{"compound": "In2AlAsSb2", "space_group": "P3m1", "system": "+1.6% biaxial strain in the (0001) plane", "method": "MACE-MPA-0 (machine-learned potential)", "volume [Å³/atom]": 32.3}